Compound & System & Theory & Remark & Result \\
\hline
bare, unpassivated amorphous Al2O3 & surface Al atom (bonded to 3 O, and to O of the adsorbate; 0.1 Å below the adsorbate-free surface's top heavy atom) beside intact adsorbed acetylacetone (enol), coverage 0.90 per nm² & HSE06 ΔSCF on r2SCAN+rVV10 geometries & one small patch, and a learned potential made the glass; its calibration, in a metal, may not carry over; at best metastable, as a reacted form is lower & core-level Al 2p3/2 binding energy (from the vacuum level of the adsorbate-free surface, calibrated to one measured line) 79.54 eV \\
pristine aluminum (111) substrate & surface Al atom (bonded to 9 Al, and to Al of the adsorbate; level with the adsorbate-free surface's top heavy atom; one of 2 alike) beside the adsorbed product of the step AlMe2(OiPr) → AlMe(OiPr)* + Me*, coverage 0.91 per nm² & RPBE ΔSCF on r2SCAN+rVV10 geometries & its lab check passed, but had no case like this; the product may have lower forms & core-level Al 2p3/2 binding energy (from the Fermi level, calibrated to one measured line) 72.45 eV; core-level Al 2p3/2 binding-energy shift (relative to the substrate's own line) -0.20 eV \\